First-principles data

At the DD-r2SCAN level, Rhᵢ in baddeleyite-type hafnium dioxide (total spin moment of 0 μB in the +3 charge state and 1 μB in the +2 charge state) (remark: a lower electronic state was found; the host also self-traps holes; such values missed their lab check) shows a vertical photoionization energy (hole release from charge +3) of 3.93 eV.